1. hydroxylated α-cristobalite SiO$_2$(101) (4.9 OH/nm², single silanols), etch step (*O)3SiF + H2O(g) → (*O)2SiF(OH) + *OH (H2O breaking the Si-O back bond; biaxially strained by -4%), cell area 1.50 nm²: transition-state theory on RPBE//r2SCAN+rVV10 (remark: r2SCAN+rVV10 missed its lab check on barriers) decadic logarithm of the barrier-crossing frequency per vacant site in s⁻¹ from the gas at 1 Torr and 25 °C -26.6, decadic logarithm of the barrier-crossing frequency per vacant site in s⁻¹ from the gas at 1 Torr and 250 °C -14.4, decadic logarithm of the barrier-crossing frequency per vacant site in s⁻¹ from the gas at 1 Torr and 600 °C -7.8, log10(k/s⁻¹) for barrier crossing from the adsorbed state at 25 °C -21.3, log10(k/s⁻¹) for barrier crossing from the adsorbed state at 250 °C -7.1, log10(k/s⁻¹) for barrier crossing from the adsorbed state at 600 °C 0.5